Simulation summary

Zr₂Co₃Ga [P6₃/mmc, no. 194] by r²SCAN -> wavelength (dip in reflectance) 660 nm, reflectance (dip in reflectance) 56 %
In₃ThI₇ [Cm, no. 8] by r2SCAN+rVV10 -> field gradient Vzz (Th) 7.38 ×10²¹ V/m², field gradient's asymmetry (Th) 0.49, quadrupole coupling size (Th) 555 MHz, highest NQR line (Th) 160 MHz
Y10Bi3Te3 [P-62m] by r2SCAN+rVV10 -> nearest neighbours (Y–Te) 3.06 Å, nearest neighbours (Y–Bi) 3.09 Å, nearest neighbours (Y–Y) 3.09 Å
CaLaAu2 [Amm2] by r²SCAN -> unscreened plasma energy of free electrons 4.03 eV, least unscreened plasma energy over polarisations 2.68 eV, lowest plasmon 11.39 eV, plasmonic quality −ε1/ε2 at 633 nm 0.85, sunlight absorbed by an opaque piece 37 %, daylight through a 10 nm film 49 %
TiAlSb [I4/mmm] by r²SCAN -> band centre from the Fermi level (filled shells, Sb 5p) -4.16 eV
NbV₈Mo₃ [P3m1, no. 156] by r²SCAN -> reflectance (450 nm) 61 %, reflectance (550 nm) 62 %, reflectance (633 nm) 61 %, reflectance (650 nm) 61 %
V₂CoSi [Ama2, no. 40] by r²SCAN -> net moment 0.2 μB per atom
PbHgNpCl₆ [P-31c, no. 163] by r2SCAN+rVV10 -> magnetisation 0.11 T
Sr₂GeS₄ [P2₁/m, no. 11] by r2SCAN+rVV10 -> elastic constant (C11) 75.6 GPa, elastic constant (C12) 20.9 GPa, elastic constant (C13) 30.3 GPa, elastic constant (C22) 67.9 GPa, elastic constant (C23) 18.6 GPa, elastic constant (C33) 79.9 GPa
K2Zr(NH2)6 [R-3c] by HSE -> theoretical band gap 4.6 eV
MgCoGeO4 [Imma] by r2SCAN+U -> largest spin moment within a sphere 2.58 μB, best other order less best altermagnet -4.0 meV per magnetic atom
γ-CuTi-type ZrAg by r²SCAN -> resistivity times mean free path along worst axis 16.3 ×10⁻¹⁶ Ω m²
SnGeSe₃ [P-31m, no. 162] by r2SCAN+rVV10 -> states at the Fermi level per eV per atom of its element (Sn 5s) 0.60, states at the Fermi level per eV per atom of its element (Sn 5p) 0.049, states at the Fermi level per eV per atom of its element (Ge 4s) 0.011, states at the Fermi level per eV per atom of its element (Ge 4p) 0.036, states at the Fermi level per eV per atom of its element (Se 4p) 0.49
LaNiAl₃ [Pnma, no. 62] by r²SCAN -> theoretical band gap 0.0 eV
NbON [C2/m] by r2SCAN shifted to the HSE06 gap -> refractive index at 589 nm (perpendicular to the ab plane) 2.71, refractive index at 589 nm (along b) 2.88, refractive index at 589 nm (along a) 3.12
BaHfIr [P4/nmm, no. 129] by r²SCAN -> electrons per atom (filled shells, Ba 5p) 6.0, band centre from the Fermi level (filled shells, Ba 5p) -14.33 eV, electrons per atom (filled shells, Hf 5d) 3.0, band centre from the Fermi level (filled shells, Hf 5d) -2.82 eV, electrons per atom (filled shells, Ir 5d) 8.2, band centre from the Fermi level (filled shells, Ir 5d) -3.04 eV
Al₃AsTe₃ [Cm, no. 8] by r2SCAN+rVV10 -> electron density of states mass 0.84 m_e, effective density of conduction states at 300 K 1.9e+19 per cm³, distance to the next conduction band 0.22 eV, hole mass 0.69 m_e, hole density of states mass 2.5 m_e, effective density of valence states at 300 K 9.9e+19 per cm³
Tl2HgNpCl8 [P2/m] by r2SCAN+U -> magnetisation 0.086 T
NaTl4Np3O12 [Im-3m] by r²SCAN -> energy of formation -2.3 eV per atom
ScMg₂Rh₄In [P4/mmm, no. 123] by r²SCAN -> energy of formation -0.7 eV per atom
Cs₃InPu₂Br₉ [C2/m, no. 12] by r2SCAN+rVV10 -> states at Fermi level with spin-orbit coupling 0.51 per eV per atom
Zr2WRu5B2 [P4/mbm] by r²SCAN -> energy of formation -0.6 eV per atom
Mn2Ni4GaAl [P4/mmm] by r²SCAN -> mean interband ε2 from 800 to 2500 nm 8.6
Hg₂CdF₈ [P-1, no. 2] by r2SCAN+rVV10 -> energy above hull 55 meV/atom, cohesive energy 2.49 eV/atom, density 6.97 g/cm³, formation energy with spin-orbit coupling -1.598 eV/atom